At the HSE level, a (110) slab of NbRh2Al3 (about 8 Å thick (on the ordered crystal's own axes)) shows a density of states within about 0.2 eV of the Fermi level of 0.464 states/eV per atom. According to HSE12, a neutral W vacancy (next to 4 Nb, 2 Ta and 2 W) in TaNb2W5 [I4/mmm] (32-atom cell) has a density of states within about 0.4 eV of the Fermi level of 0.508 states/eV per atom. At the GGA-PBEsol level, orthorhombic TiNb2Ge [Cmcm] shows an energy of formation of -0.31 eV/atom. According to GGA-PBEsol, tetragonal Mn3Co [P4/mmm] (remark: doubtful) has a density of states within about 0.2 eV of the Fermi level of 0.918 states/eV per atom, a mean Fermi velocity of 2.053 10⁵ m/s, a spin polarisation near the Fermi level of 70.04 %, a shear modulus (Hill average) of 105.3 GPa, a Young's modulus (Hill average) of 268.4 GPa and an elastic constant C11 of 291.6 GPa. At the r²SCAN level, neutral Va_Na in rhombohedral NaSr3TaO6 [R-3c] (44-atom cell, from the pure elements) shows a defect formation energy of 3.74 eV. According to r²SCAN, trigonal NbMo3Se6Te2 [P3m1] has a density of states within about 0.4 eV of the Fermi level of 0.251 states/eV per atom. According to PBEsol+SOC, the (0001) facet of rhombohedral Au2Cu3 [R-3m] (14.3 Å film) has a density of states within about 0.2 eV of the Fermi level of 0.335 states/eV per atom. At the PET-MAD-S 1.6 (machine-learned potential) level, Ga_Ge in triclinic Sr2GeAsSb [P-1] (1 in 6) shows a substitution energy of -0.40 eV. According to r²SCAN, neutral Va_Ti in monoclinic TiTa2Nb6 [C2/m] (36-atom cell, from the pure elements) has a defect formation energy of 2.97 eV. At the HISS level, the (001) surface of Ca2BiF [P21/c] (10.3 Å film) shows an electron affinity of 2.17 eV. At the LDA level, the (010) facet of monoclinic CdHg4S5 [Cm] (8.3 Å film) (remark: doubtful: it includes the strain energy of another functional's geometry) shows a surface energy of 0.44 J/m2. According to GGA-PBEsol, a (010) slab of CaAuZn2 (about 10 Å thick (on the ordered crystal's own axes), with Mg for the outermost Ca) (remark: doubtful) has a density of states within about 0.2 eV of the Fermi level of 0.487 states/eV per atom. At the r²SCAN level, Zr_Ta (site 2 of 2) in monoclinic TaNb3P4 [Cm] (1 in 4) (remark: doubtful: the average over energy may be far from the value at the Fermi level itself, and can even change the other way) shows a density of states within about 0.4 eV of the Fermi level of 0.346 states/eV per atom. At the GGA-PBEsol level, Zn_Cu in orthorhombic VAu6Cu [Pmmm] (1 in 4) shows a substitution energy of -0.48 eV. At the r2SCAN+D3(BJ) level, trigonal WTiMo2S8 [P3m1] shows a lattice constant a of 3.203 Å and a lattice constant c of 24.54 Å. At the r²SCAN level, Ge_Cu in wurtzite-stannite Cu2CdSiS4 (1 in 8) shows a computed widest gap near the Fermi level of 0.913 eV and a computed gap between filled and empty levels of 0.267 eV. In experiments on undoped Cu2CdSiS4 (wurtz-stannite, Pmn21), the band gap is 2.45 eV (300 K, indirect). According to HSE, neutral Ge_Si (site 1 of 6) in monoclinic GeSi5 [C2] (48-atom cell) has a computed widest gap near the Fermi level of 1.066 eV and a computed gap between filled and empty levels of 1.066 eV. According to GGA-PBEsol, Y2NiAl4Si2 [I4/mmm] has a bulk modulus of 101 GPa. According to GGA-PBEsol, a (0001) slab of BaSn3 (about 8 Å thick, with Ga for the outermost Sn) has a mean distance to the nearest neighbour of 2.938 Å, a height between the outermost atoms of 5.390 Å and a distance from a replaced site to the nearest atom of the rest of the film of 2.875 Å. At the PET-OMAD-S (machine-learned potential) level, tetragonal Ag2HgSiS4 [I-42m] shows a volume of 21.7 Å³/atom. According to GGA-PBEsol, As substituting for Ge (site 1 of 5) in Sn4Si4C3Ge5 [P1] (1 in 10) has a lattice constant a of 3.796 Å, a lattice constant b of 8.552 Å, a lattice constant c of 10.10 Å, a mean distance from the doped site to its 4 nearest neighbours of 2.538 Å and a change in volume per atom of 0.100 %. At the N12 level, the (010) facet of orthorhombic CaMgNi2In4 [Amm2] (8.4 Å film) shows a work function of 3.50 eV. According to HSE, rhombohedral Pb3Sn2Se2Te3 [R3m] has an energy of formation of -0.44 eV/atom. At the r²SCAN level, monoclinic MgVO2 [C2/m] shows a largest spin moment on one atom of 2.278 μB. According to HSE, cubic IrSbTe [P213] has an energy of formation of -0.64 eV/atom. According to HSE, the (001) surface of TlPO3 [P21/c] (18.1 Å film) has an ionization energy of 7.41 eV. At the r2SCAN+SOC level, neutral Va_Au (next to 4 Al and 8 Pd) in tetragonal Pd4Au3Al [I4/mmm] (32-atom cell) shows a density of states within about 0.4 eV of the Fermi level of 0.353 states/eV per atom. According to HSE, the (010) facet of monoclinic CuCdAlS3 [Cm] (7.6 Å film) has an electron affinity of 3.48 eV. At the r2SCAN+rVV10 level, Ni_Si in tetragonal ThSiSe [I4/mmm] (1 in 10) (remark: doubtful) shows a density of states within about 0.4 eV of the Fermi level of 0.267 states/eV per atom. According to r²SCAN, Zn substituting for In in La4InTe3 [I4/mmm] (1 in 4) has a lattice constant a of 6.503 Å, a lattice constant c of 13.03 Å, a mean distance from the doped site to its 6 nearest neighbours of 3.185 Å and a change in volume per atom of -0.829 %. At the GGA-PBEsol level, Pd_Ag (next to 9 Ag and 3 Cu) in trigonal CoAg4Cu3 [P3m1] (25% Pd) shows a lattice constant a of 2.704 Å, a lattice constant c of 17.43 Å, a mean distance from the doped site to its 12 nearest neighbours of 2.713 Å and a change in volume per atom of -1.992 %. At the HSE level, neutral C_S in orthorhombic LiCNS [Pnma] (32-atom cell, from the pure elements) (remark: doubtful: it includes the strain energy of another functional's geometry) shows a defect formation energy of 4.50 eV.